Computed values

At the rev-vdW-DF2//r2SCAN+rVV10 level, the reaction N-H* + Ru(EtCp)2 → N-Ru(EtCp)* + EtCpH (Ru(EtCp)2 = bis(ethylcyclopentadienyl)ruthenium) on amorphous Si3N4 with 4.3 NH2 and 4.3 NH per nm² (1.16 nm² cell) (remark: r2SCAN+rVV10 missed its lab check on barriers; a higher saddle may lie on the way; a lower path may exist; its edge-sharing tetrahedra may be unusually reactive; one patch of a glass that a learned potential made; the slab has a lower form) shows a TS energy relative to separated reactants of 1.62 eV. At the r2SCAN with HSE06 band edges level, the Au interstitial (Au(i)) in sapphire (alumina) (remark: a lower state may be missing; the carriers may be the host's own; the guest may have taken a host atom's site; such peaks were too low in GaN) shows a peak emission energy E_em for electron capture at charge +2 (if radiative) of 3.45 eV.